DFT results

Within DFT-r2SCAN, F on O's site next to N on O's site in cubic Sc2O3 [Ia-3] (charge 0, C1 symmetry, local vibrational mode: the only one, mainly a stretch of Sc-N) (remark: its lab check passed, but had no case like this; may lie within the host's longitudinal optical band) is found to have a ν$_{harm}$ of 736 cm-1 and a harmonic frequency ω with nitrogen-15 substituted for the defect's nitrogen-14 atom of 723 cm-1.